First-principles data

rhombohedral BaSrI₃Cl [#160] was studied in SevenNet-l3i5 (machine-learned potential) (remark: doubtful: the cell and its end members may not have kept one structure), where its mixing energy relative to BaSrCl₄ and BaSrI₄ in the R3̄m structure equals 50.82 meV/atom.